When antiperovskite Li3OBr in Pm-3m is calculated with HSE, the calculated Eg^dir is 5.89 eV.